First-principles data

We ran PBEsol on r²SCAN+rVV10 geometries on a cubic-derived (Fm-3m) ZrO2 (111) film with 4 layers of metal ions and vacuum on both sides (bare, held to its symmetry) (remark: not checked against measurements) and found that its energy of the parent bulk crystal relative to the bulk monoclinic (P21/c) phase is 143.3 meV per cation. When a free-standing (001) film of 2 cation layers cut from tetragonal (P42/nmc) HfO2 (indexed on a 3.6 × 3.6 × 5.2 Å cell, with 2 × (O replaced by 2 F) on each face per 25 Å² cell) is calculated with r²SCAN on r²SCAN+rVV10 geometries (remark: not checked against measurements), the energy of the parent bulk crystal relative to the bulk monoclinic (P21/c) phase is 147.5 meV per cation. When a substrate-free Hf0.5Zr0.5O2 film with a thickness of 5 cation layers, cut parallel to the (011) plane of the polar Pca21 crystal (polar axis c, Hf and Zr in alternate planes, bare) is calculated with PBEsol on r²SCAN+rVV10 geometries (remark: not checked against measurements), the energy of the parent bulk crystal relative to the bulk monoclinic (P21/c) phase is 55.2 meV per cation.